Computed values

- MoIr3 in P63/mmc, Zr substituting for Ir, 5.56% Zr: r2SCAN density of states within about 0.4 eV of the Fermi energy 0.667 states/eV per atom
- La2Rh4InSn3 in P-4m2, neutral In-on-Sn antisite (5-fold site), 30-atom cell: PBEsol density of states within about 0.4 eV of the Fermi energy 0.687 states/eV per atom
- radium yttrium osmium oxide (Ra2YOsO6) in #225, K substituting for Ra, 1 in 8: PBEsol (remark: not the ground state; doubtful: the moment doesn't fit the electron count, so bands are partly filled on this k-mesh) density of states within about 0.4 eV of the Fermi energy 0.344 states/eV per atom, spin polarisation near the Fermi level 41.43 %, total spin magnetic moment of the cell 9.819 μB, max. atomic spin moment m_s 1.189 μB
- Sc-Hf-Ru-Ir compound ScHfRuIr in #44: LDA density of states within about 0.4 eV of the Fermi energy 0.339 states/eV per atom
- 4Hb-TaS2 in P63/mmc: r2SCAN+SOC density of states within about 0.4 eV of the Fermi energy 0.500 states/eV per atom
- Y6In2CO in #225: PBEsol density of states within about 0.4 eV of the Fermi energy 0.396 states/eV per atom
- Ti-Ni compound Ti4Ni3 in #148: rVV10 density of states within about 0.4 eV of the Fermi energy 1.334 states/eV per atom
- W2TlInO2Br8 in #2: LDA density of states within about 0.4 eV of the Fermi energy 0.556 states/eV per atom